DFT results

## chalcopyrite GaAgSe₂, interstitial gallium (Gaᵢ)
hybrid DFT (HSE06) results
transition level above valence band (+3/+1): 0.46 eV
transition level below conduction band (+3/+1): 0.94 eV

## SrCaSn [Pnma], Ca vacancy
hybrid DFT (HSE06) results
remark: further charges may be stable
transition level above valence band (+3/-1): 0.03 eV
transition level below conduction band (+3/-1): 0.64 eV
transition level above valence band (-1/-2): 0.05 eV
transition level below conduction band (-1/-2): 0.62 eV